compound  space group  case  method  remark  specific surface energy [J m⁻²]
SrAgCrTe3 (001)  P21/m  thickness t = 9.4 Å  BEEF-vdW  doubtful: it includes the strain energy of another functional's geometry  0.36
TaNb4Ge3 (100)  I4/mcm  thickness t = 10.1 Å  HSE06  doubtful: it includes the strain energy of another functional's geometry  2.65
Mg3Y3CuGe2 (10-10)  P-62m  thickness t = 6.2 Å  r2SCAN+D3(BJ)  -  1.53
LaAu2GaSi (100)  P4/nmm  thickness t = 8.7 Å  r2SCAN+D3(BJ)  -  1.47
HfPdSi2 (010)  Pmc21  thickness t = 7.0 Å  r2SCAN+rVV10+SOC  doubtful: it includes the strain energy of another functional's geometry  2.81
LaZn2In (001)  Pmma  thickness t = 7.7 Å  GAM  doubtful: it includes the strain energy of another functional's geometry  0.64
Fe6PtPdNi2 (110)  P4mm  thickness t = 3.7 Å  HSE06  doubtful: it includes the strain energy of another functional's geometry  1.92
Cs3F2Cl (10-10)  P-3m1  thickness t = 7.6 Å  PBEsol  -  0.29
NaAgC2 (110)  P4/mmm  thickness t = 13.1 Å  r²SCAN  -  0.22
Mg2Cd2ZnS5 (010)  Cm  thickness t = 8.0 Å  HSE06  -  0.48
rubidium calcium trichloride (RbCaCl3)  P4/mbm  (100)-oriented surface, thickness t = 3.7 Å  WC  -  0.33
HfTiZnGa (100)  I-4m2  thickness t = 8.2 Å  r2SCAN+SOC  -  1.77
TlCuF3 (100)  I4/mcm  thickness t = 8.9 Å  PBEsol  -  0.28
Co3PdNi2 (110)  P4/mmm  thickness t = 7.1 Å  PET-OMat-S (machine-learned potential)  -  2.08
Pd2Ag7 (0001)  P-31m  thickness t = 20.8 Å  r2SCAN+SOC  doubtful: it includes the strain energy of another functional's geometry  0.94
pyroxene SrCoGe2O6 (001)  -  thickness t = 5.3 Å  PET-OMat-S (machine-learned potential)  -  0.89
FeCoSi (10-10)  P-62m  thickness t = 15.2 Å  HSE06  doubtful: it includes the strain energy of another functional's geometry  2.31
HfTi3C2N2 (110)  P4mm  thickness t = 4.4 Å  PBEsol  -  1.72
MgAu8Ga2 (100)  C2/m  thickness t = 14.2 Å  PBEsol  -  0.89
Ba2MgBi2  Cmc21  (110) surface, 19.2 Å film  LDA  doubtful: it includes the strain energy of another functional's geometry  0.80
SrZn2AlSi (100)  I4mm  thickness t = 8.5 Å  PET-MAD-S 1.6 (machine-learned potential)  -  0.98
Au5Ag4Zn (101)  P4/mmm  thickness t = 11.4 Å  PBEsol  -  1.23
Zr4SnC2Se (11-20)  P-6m2  thickness t = 6.8 Å  PET-MAD-S 1.6 (machine-learned potential)  -  2.10
CaMnF6 (100)  C2/m  thickness t = 11.7 Å  HSE06  -  0.30